Task: estimate the r²SCAN+D3(BJ) result for In3GaTeSe2S [Pm].
Answer: E<sub>form</sub> -0.62 eV/atom

Q: What does r²SCAN+D3(BJ) give for Ga3AlBAs5 [Cm]?
A: The E<sub>form</sub> is -0.32 eV/atom.

Q: What does N12 give for La<sub>4</sub>Al<sub>3</sub>InO<sub>4</sub> [I4mm]?
A: The E<sub>form</sub> is -1.94 eV/atom.

Q: What does LDA give for Ni<sub>3</sub>CuAl<sub>2</sub> [Cmmm] (remark: doubtful: it includes the strain energy of another functional's geometry)?
A: The E<sub>form</sub> is -0.47 eV/atom.

Task: estimate the AM05 result for MgPb<sub>3</sub>S<sub>2</sub>Se<sub>2</sub> [R-3m] (remark: doubtful: it includes the strain energy of another functional's geometry).
Answer: E<sub>form</sub> -0.72 eV/atom

Q: What does r²SCAN+SOC give for LuAgTe<sub>2</sub> [P-3m1]?
A: The E<sub>form</sub> is -0.99 eV/atom.

Task: estimate the LDA result for Fe<sub>3</sub>Co<sub>2</sub>Ni<sub>5</sub> [P3m1] (remark: doubtful: it includes the strain energy of another functional's geometry).
Answer: E<sub>form</sub> 0.03 eV/atom

Q: What does HSE06 give for Fe<sub>3</sub>Pt<sub>4</sub>Cu [P4/mmm]?
A: The E<sub>form</sub> is -0.46 eV/atom.

Task: estimate the HSE06 result for Mg4AgIn5 [P4/mmm] (remark: doubtful: it includes the strain energy of another functional's geometry).
Answer: E<sub>form</sub> -0.10 eV/atom

Q: What does r²SCAN+D3(BJ)+SOC give for HgZnS2 [Pmn21] (remark: doubtful: it includes the strain energy of another functional's geometry)?
A: The E<sub>form</sub> is -0.64 eV/atom.

Task: estimate the PBEsol result for KNaSmNbO5 [P4/nmm].
Answer: E<sub>form</sub> -2.63 eV/atom

Q: What does PET-OMat-S (machine-learned potential) give for Hf3TiC4 [Cmce]?
A: The E<sub>form</sub> is -0.43 eV/atom.

Q: What does SOGGA give for Ti3Nb2Ru5 [P4/mmm] (remark: doubtful: it includes the strain energy of another functional's geometry)?
A: The E<sub>form</sub> is -0.52 eV/atom.

Q: What does AM05 give for Y<sub>3</sub>Pd<sub>2</sub>Al [P4/mmm] (remark: doubtful: it includes the strain energy of another functional's geometry)?
A: The E<sub>form</sub> is -0.70 eV/atom.

Task: estimate the PET-OMat-S (machine-learned potential) result for U<sub>2</sub>Pd<sub>2</sub>Sn [P4/mbm].
Answer: E<sub>form</sub> -0.27 eV/atom

Task: estimate the r²SCAN result for Ga<sub>4</sub>AlN<sub>2</sub>AsP<sub>2</sub> [Pm].
Answer: E<sub>form</sub> -0.35 eV/atom